Computed values

- NbPd2Al (P4/mmm, no. 123), Nb_{Al}^{0} defect, 32-atom cell: HSE electronic density of states near the Fermi level (within about 0.4 eV) 0.559 states/eV per atom
- IrGe4 (Ccce), (001) surface, 8.5 Å film: r²SCAN workfunction 4.64 eV
- Ta6NbN7 (Amm2, no. 38), N_{i}^{0} defect, 28-atom cell, from the pure elements: HSE (remark: doubtful: it includes the strain energy of another functional's geometry) E_f 5.66 eV
- In5NP4 (Cm, no. 8), V_{P}^{0} defect (site 3 of 4), 30-atom cell: GGA-PBEsol (remark: doubtful: the moment doesn't fit the electron count, so bands are partly filled on this k-mesh) total magnetization of the cell 0.546 μ_B, maximum atom-resolved spin moment 0.033 μ_B